Calculated properties

Ni3Zn3Si in R-3m, #166 was studied in HISS, where its mean atomic volume equals 12.6 Å³/atom.
Within DFT-r2SCAN, Cs3LaIn2S6 in Cm, #8 is found to have a mean atomic volume of 28.9 Å³/atom.
Within HISS, Nb3Ru in Fm-3m, #225 (pressure: 10 GPa) (remark: without LO-TO splitting) is found to have a highest phonon wavenumber at q = 0 (without LO–TO splitting) of 258 1/cm.
Within DFT-r2SCAN, Ga2AlN2P in P3m1, #156 is found to have an enthalpy of formation of -0.57 eV atom⁻¹.
NiZnSi in Pmmm, #47 (at the lattice parameters of NiZnGa) was studied in DFT (LDA), where its net magnetic moment μ equals 0.00 μB per atom.
Within DFT-PBEsol, Ca2Mg2SiGe in Pmc2_1, #26 is found to have an incompressibility of 51 GPa.
Ba3B2Hf3O12 in P-62m, #189 was studied in WC, where its calculated direct band gap equals 3.824 eV.
Ca2HgNSb in P4/mmm, #123 was studied in TM, where its DOS within ~0.2 eV of EF equals 0.265 states/eV per atom.
Within DFT-PBEsol, Ti2AgAl3 in Cmmm (-0.75% biaxial strain in the (010) plane) is found to have a mean atomic volume of 15.6 Å³/atom.
ZnHfN2 in P3m1, #156 was studied in DFT-PBEsol, where its lowest zone-center optical phonon frequency (negative if imaginary) equals 87.73 1/cm.
When Al0.5In0.5N (alloy, wurtzite, P63mc) is measured, the optical gap is 2.56 eV (film, sputtered on sapphire, degenerate n-type 10^20-10^21 cm-3, Burstein-Moss shifted). InAlN2 in R-3m, #166 (pressure: 5 GPa) was studied in DD-PBE0, where its calculated direct band gap equals 3.566 eV.
TiPt3In2 in P4/mmm (on the lattice of TiRh3In2) was studied in DFT-HSE06, where its calculated E_gap equals 0.00 eV.
Hg2SnGeP4 in I-4, #82 was studied in DFT-PBEsol (remark: without LO-TO splitting), where its highest phonon wavenumber at q = 0 (without LO–TO splitting) equals 358 1/cm.
HgZn3Se2Te2 in P3m1, #156 (under uniaxial strain of +3% in the [11-20] direction) was studied in DFT-PBEsol, where its strain energy Es equals 3.663 meV atom⁻¹ and its σ_uniaxial (tensile > 0) equals 1.500 GPa.
Al5P2As2Sb in Imm2, #44 (pressure: 4 GPa) was studied in DFT-PBEsol, where its lowest zone-center optical phonon frequency (negative if imaginary) equals 50.94 1/cm, its average lattice thermal conductivity at 300 K equals 19.70 W/(m·K) and its isotopically pure lattice thermal conductivity κ_pure at 300 K, averaged over x, y and z equals 19.81 W/(m·K).
LiMgHgAs in F-43m, #216 was studied in SCAN+rVV10, where its enthalpy of formation equals -0.47 eV atom⁻¹.